Computed values

the (10-10) trigonal CsK2At3 surface (P-3m1) (4.5-Å-thick slab) was studied in PET-MAD-S 1.6+D3(BJ) (machine-learned potential), where its surface energy σ equals 0.23 J m-2.
the (010) monoclinic ordered GaP0.5As0.5 surface (P21/m) (13.7-Å-thick slab) was studied in HSE06, where its surface energy σ equals 0.79 J m-2.
Within MACE-MPA-0 (machine-learned potential), a (100)-oriented surface of tetragonal Ti2Ni2CuAl5 intermetallic (P4/mbm) (17.4-Å-thick slab) is found to have a surface energy σ of 1.81 J m-2.
A (001)-oriented surface of monoclinic Zr2Ti2N3 (zirconium titanium nitride) (C2/m) (5.1-Å-thick slab) was studied in r2SCAN+SOC (remark: doubtful: it includes the strain energy of another functional's geometry), where its surface energy σ equals 2.15 J m-2.
the (11-20) rhombohedral Cd3Zn2S2Te3 surface (R3m) (6.4-Å-thick slab) was studied in LDA (remark: doubtful: it includes the strain energy of another functional's geometry), where its surface energy σ equals 0.33 J m-2.
Within OFR2, a (001)-oriented surface of monoclinic FeAs4 (iron arsenide) (C2/m) (9.3-Å-thick slab) (remark: doubtful: it includes the strain energy of another functional's geometry) is found to have a surface energy σ of 1.31 J m-2.
Within r2SCAN+D3(BJ), a (010)-oriented surface of orthorhombic LaLu2AlO6 (lanthanum lutetium aluminum oxide) (Pmn21) (11.1-Å-thick slab) is found to have a surface energy σ of 1.04 J m-2.
Within r2SCAN, a (100)-oriented surface of orthorhombic TiB (titanium boride) (Cmcm) (9.8-Å-thick slab) is found to have a surface energy σ of 3.38 J m-2.
A (100)-oriented surface of tetragonal Ru2ZnO6 (ruthenium zinc oxide) (P42/mnm) (9.1-Å-thick slab) was studied in r2SCAN, where its surface energy σ equals 1.19 J m-2.
Within PET-OMat-S (machine-learned potential), a (101)-oriented surface of tetragonal Ca4SnP (calcium tin phosphide) (P4/mmm) (16.4-Å-thick slab) is found to have a surface energy σ of 0.40 J m-2.
the (11-20) hexagonal V4SnC2Se surface (P-6m2) (6.2-Å-thick slab) was studied in HISS (remark: doubtful: it includes the strain energy of another functional's geometry), where its surface energy σ equals 1.79 J m-2.
A (101)-oriented surface of tetragonal Ti4Pt5Zn intermetallic (P4/mmm) (11.1-Å-thick slab) was studied in r2SCAN+SOC (remark: doubtful: it includes the strain energy of another functional's geometry), where its surface energy σ equals 2.25 J m-2.
Within SG4, the (100) tetragonal Y4SiSe3 surface (I4/mmm) (5.7-Å-thick slab) (remark: doubtful: it includes the strain energy of another functional's geometry) is found to have a surface energy σ of 0.71 J m-2.
Within PBEsol, the (110) orthorhombic NaBi3O4Br2 surface (Amm2) (7.8-Å-thick slab) is found to have a surface energy σ of 0.58 J m-2.
Within LDA, a (001)-oriented surface of tetragonal MoNi2 intermetallic (I4/mmm) (5.4-Å-thick slab) (remark: doubtful: it includes the strain energy of another functional's geometry) is found to have a surface energy σ of 2.63 J m-2.
Within PBEsol, a (100)-oriented surface of tetragonal PrRu2P2 (praseodymium ruthenium phosphide) (I4/mmm) (6.0-Å-thick slab) is found to have a surface energy σ of 2.03 J m-2.
Within LDA, a (101)-oriented surface of tetragonal VPt3Zn2 intermetallic (P4/mmm) (10.7-Å-thick slab) (remark: doubtful: it includes the strain energy of another functional's geometry) is found to have a surface energy σ of 2.76 J m-2.
A (110)-oriented surface of tetragonal NbRh2Al3 intermetallic (P4/mmm) (8.3-Å-thick slab) was studied in r2SCAN+SOC, where its surface energy σ equals 2.04 J m-2.
the (110) orthorhombic Zr3CAs surface (Cmcm) (10.0-Å-thick slab) was studied in HISS (remark: doubtful: it includes the strain energy of another functional's geometry), where its surface energy σ equals 2.40 J m-2.
A (11-20)-oriented surface of trigonal AuAgCuIn intermetallic (P3m1) (6.0-Å-thick slab) was studied in HSE06 (remark: doubtful: it includes the strain energy of another functional's geometry), where its surface energy σ equals 0.67 J m-2.
A (100)-oriented surface of tetragonal Ru4Rh5 intermetallic (I4/mmm) (8.0-Å-thick slab) was studied in vdW-DF3-opt1 (remark: doubtful: it includes the strain energy of another functional's geometry), where its surface energy σ equals 3.03 J m-2.
Within MACE-MPA-0 (machine-learned potential), a (10-10)-oriented surface of rhombohedral IrRh2CoAl4 intermetallic (R-3m) (6.0-Å-thick slab) is found to have a surface energy σ of 2.23 J m-2.
Within PBEsol, the (010) surface of Sc3AsTe2 (C2/c) (12.0 Å film) is found to have a surface energy σ of 1.23 J m-2.
Within PET-OMAD-S (machine-learned potential), the (101) surface of Zr2NbSi2 (P4/mbm) (11.4 Å film) is found to have a surface energy σ of 2.46 J m-2.